The (2 1 0) facet of C15 HfMo<sub>2</sub> was studied in r²SCAN, where its surface energy per unit area equals 2.99 J/m^2. Within r²SCAN, VFe<sub>3</sub>Si<sub>2</sub> [P-3m1] is found to have a Q<sub>LSP</sub> (−ε′/ε″) at 633 nm of 0.00 and a spectral reflectance at 633 nm of 55 %. Pb<sub>2</sub>YSbO<sub>6</sub> [C2/c] was studied in HSE, where its calculated energy gap equals 4.03 eV. Within r2SCAN+rVV10, La<sub>3</sub>CuGeSe<sub>7</sub> [P6<sub>3</sub>] is found to have a ΔH<sub>f</sub> of -1.65 eV per atom. Within r²SCAN, Ti3Cu2 [P4/nmm] is found to have a magnetization M of 0.00 μB per atom. Within r²SCAN, Ag<sub>4</sub>HgGe<sub>2</sub>S<sub>7</sub> [Cc] is found to have a calculated energy gap of 0.92 eV. Rb3InSb2 [Ibam] was studied in r²SCAN, where its bulk modulus B equals 13 GPa. Within r²SCAN, the (3 1 -1) facet of Y<sub>2</sub>Hf<sub>2</sub>N<sub>3</sub> [C2/m] is found to have a work function Φ of 3.03 eV.